DFT results

- Fe9Al2Ge [P-3m1]: MACE-MPA-0 (machine-learned potential) c44 50.00 GPa, Hill-averaged Poisson ratio 0.352, polycrystalline longitudinal elastic wave velocity vl 5.748 km/s, polycrystalline transverse sound velocity 2.746 km/s, θD from the mean sound velocity 402.3 K
- SnZnAsP [No. 24], uniaxial strain ∥ [100]: +3.6%: PBEsol+U volume 23.7 Å³ per atom
- Zn2AgHf [No. 225]: GGA-PBEsol lowest zone-centre optic mode frequency (negative when imaginary) 114.8 1/cm, reflectivity at 589 nm 48.41 %, real part of the complex refractive index at 589 nm 2.840, k (589 nm) 2.697, real part of the complex refractive index at 193 nm 1.679, k (193 nm) 2.329
- Sn2MoSSe5 [No. 156]: BEEF-vdW computed bandgap 0.00 eV